1. wurtzite aluminum nitride [P63mc], Zr replacing Al adjacent to Sc replacing Al, charge 0, spin 1/2, about C1 symmetry, nucleus: Al with 4 N at 1.88 to 1.89 Å, 5.31 Å from the atom with the most spin: PBEsol on HSE06 geometries (remark: the isotropic part lacks core polarization) ²⁷Al isotropic hyperfine coupling constant 18.0 MHz, ²⁷Al dipolar hyperfine coupling b (A∥ = a_iso + 2b) 0.66 MHz
2. α-alumina [R-3c], Zr replacing Al adjacent to Zr replacing Al, charge +1, spin 1/2, about D3 symmetry, nucleus: Al with 6 O at 1.84 to 1.97 Å, 3.27 Å from the atom with the most spin, mean of 6 alike: DD-PBE0 on HSE06 geometries (remark: the isotropic part lacks core polarization) ²⁷Al isotropic hyperfine coupling constant 0.69 MHz, ²⁷Al dipolar hyperfine coupling b (A∥ = a_iso + 2b) 0.30 MHz
3. monoclinic zirconia [P21/c], Al replacing Zr adjacent to Al replacing Zr, charge -1, spin 1/2, about C1 symmetry, nucleus: Al with 4 O at 1.84 to 1.88 Å, part of the defect, 2.65 Å from the atom with the most spin: r2SCAN on HSE06 geometries (remark: this charge is never the stable one; the isotropic part lacks core polarization) ²⁷Al isotropic hyperfine coupling constant -12.4 MHz, ²⁷Al dipolar hyperfine coupling b (A∥ = a_iso + 2b) 0.38 MHz
4. B1 magnesium oxide, N replacing O adjacent to Al replacing Mg, charge +1, spin 1/2, about C2v symmetry, nucleus: Al with 5 O at 1.95 to 1.99 Å and 1 N at 1.98 Å, part of the defect, 1.98 Å from the atom with the most spin: DD-PBE0 on HSE06 geometries (remark: the isotropic part lacks core polarization) ²⁷Al isotropic hyperfine coupling constant -26.8 MHz, ²⁷Al dipolar hyperfine coupling b (A∥ = a_iso + 2b) 0.62 MHz